DFT results

r2SCAN gives an O atom (bonded to 1 In and 2 Ga; 3.92 Å from the defect) at interstitial H (charge +1; as a hydroxyl; nearest metals Ga at 2.4 Å, Ga at 2.5 Å, Ga at 2.8 Å, Ga at 2.8 Å and In at 3.2 Å) in a-InGaZnO (In:Ga:Zn = 2:3:1) (remark: not checked against measurements; a learned potential made the glass; without the cell's charged background, about 0.2 eV higher per unit of positive charge; with the core hole its sign may differ) an initial-state O 1s core-level binding energy shift relative to the O average in the defect-free film of 0.06 eV and a defect-induced initial-state shift in the O 1s binding energy of the same atom of 0.03 eV.

PBEsol gives B-doped layered hexagonal Al$_{0.75}$Sc$_{0.25}$N (8.33% of cation sites, layers held flat) (clamped to the wurtzite phase's (0001) plane at -2% biaxial strain, one quasi-random Al32Sc12B4N48 cell) (remark: not checked against measurements) a unit-cell dimension a of 3.147 Å and a lattice constant c of 4.651 Å.

PBEsol on rescaled r²SCAN geometries predicts that a free-standing 0.82 nm thick (111) film of CoSi2 (space group Fm-3m) (8 atomic layers, both faces Si-terminated and cut 1.53 Å above the next Si layer) (remark: not checked against measurements) has an excess energy with respect to bulk at 0 K with diamond-cubic silicon as the reference for surplus atoms of 0.361 eV atom⁻¹ and a 0 K surface excess energy per nominal area with a diamond-cubic silicon reservoir for off-stoichiometric atoms of 1.89 J/m².

rev-vdW-DF2//r²SCAN+rVV10 gives the reaction O-H* + MoCl5 → O-MoCl4* + HCl at a full inhibitor layer of 1,3-diisopropylimidazol-2-ylidene (bound by IiPr + H* → C9H17N2*; 0.7 per nm²) on a-SiO$_{2}$ with an OH site density of 4.1 sites/nm² (1.45 nm² cell) (remark: not checked against measurements; an unconfirmed saddle; one patch of a glass that a learned potential made; the slab has a lower form) a ΔE$_{TS}$ (vs. separated reactants) of -0.18 eV, an activation barrier relative to the adsorbed state of 1.77 eV and a shift of the transition-state energy by the inhibitor, inhibited less uninhibited surface, each at its best site of 0.13 eV.

HSE06 predicts that an O atom (bonded to 2 Si at 1.64 to 1.67 Å and 1 Hf at 2.21 Å; 0.5 Å into the amorphous SiO2 from the SiO2/HfO2 interface nearest the channel's upper face) in a stack of HfO$_{2}$/SiO$_{2}$ bilayer on (110) silicon (remark: one small model of the interface) has a ground-state intrinsic atomic orbital (IAO) charge on the oxygen atom of -0.86 e.

scalar-relativistic r²SCAN predicts that a free pair of neutral silicon and strontium atoms (lowest electronic state found, the interaction energy over the bare nuclei's repulsion) (remark: not checked against measurements) has a screening function at r = 1.1 Å of 0.0111, a screening function at r = 1.2 Å of 0.00808, a screening function at r = 1.3 Å of 0.00582, a screening function at r = 1.4 Å of 0.00417, a screening function at r = 1.5 Å of 0.00298 and a screening function at r = 1.6 Å of 0.00212.

r²SCAN-D4/SMD//B3LYP-D4 with no outer waters gives the aqueous conversion of [Cu(C5H7NO4)(H2O)3] (square pyramidal, doublet, ligand bound by 1 amine N and 1 carboxyl O) to [Cu(C5H7NO4)(H2O)2] (square pyramidal, doublet, ligand bound by 1 amine N and 2 carboxyl O) (balanced by liquid water; ligand, in any protonation state: L-glutamate) (remark: not checked against measurements) a standard Gibbs energy difference (products − reactants) at 25 °C of 6.1 kJ/mol.

a collision-limit estimate on PBE0-D3(BJ) gives the gas-phase reaction TaF4(NiPr2) → TaF4 + NiPr2 (remark: not checked against measurements) a log10 of an upper bound on the high-pressure rate constant in s⁻¹ at 200 °C of -18.1, a log10 of an upper bound on the high-pressure rate constant in s⁻¹ at 300 °C of -11.5 and a log10 of an upper bound on the high-pressure rate constant in s⁻¹ at 400 °C of -6.8.